First-principles data

HfNb2VO8 in Cmmm, #65, Cl atom occupying an O lattice site (Cl_O) (next to 1 Hf and 2 Nb), 1 in 16 by mBEEF -> DOS near E_F (about ±0.4 eV) 0.206 states/eV per atom, degree of spin polarisation around E_F 93.50 %, net spin magnetization integrated over the cell 5 μB, maximum atom-resolved spin moment 2.224 μB